hybrid DFT (HSE06) run on AgNO3 (R-3c), Hg substituting for Ag, 1 in 6 (remark: doubtful) finished: calculated widest gap in the density of states around E_F = 1.055 eV
DFT (r2SCAN) run on CrNi₆Sb (P4/mmm, tetragonal), substitutional Mn impurity at the Ni site (Mn_Ni) (next to 2 Cr, 8 Ni and 2 Sb), 1 in 24 finished: electronic DOS in a window of about ±0.4 eV centered on the Fermi energy = 0.869 states/eV per atom, spin polarization around the Fermi energy = 17.15 %, cell spin magnetic moment = 24.12 Bohr magnetons, maximum spin magnetic moment on a single atom = 3.646 Bohr magnetons
GAM run on (100) Mg₂Zn₃S₅ surface (I4̄m2, tetragonal), 7.7 Å film (remark: doubtful: it includes the strain energy of another functional's geometry) finished: E_surf = 0.48 J/m²
r²SCAN+SOC run on Nb₃Mo₃PtAl (R3, rhombohedral) finished: electronic DOS in a window of about ±0.4 eV centered on the Fermi energy = 0.996 states/eV per atom
DFT-LDA run on GaAl₅P₆ (P31m, trigonal), neutral vacant P site (Va_P) (site 1 of 3), 36-atom cell finished: calculated widest gap in the density of states around E_F = 0.886 eV, calculated highest occupied to lowest unoccupied eigenvalue gap = 0.000 eV
DFT (r2SCAN) run on ZrTiSi₄ (Pmma, orthorhombic) finished: volume = 15.5 Å3/atom
optB88-vdW run on La3Ni2IrZn3 (P-6) (remark: doubtful: it includes the strain energy of another functional's geometry) finished: energy relative to the composition-weighted average of LaIrZn and LaNiZn in their P6̄2m forms = -10.96 meV/atom
DFT-LDA run on (112̄0) La₂NiCuGe₂ surface (P6̄m2, hexagonal), 4.2 Å film finished: WF = 3.85 eV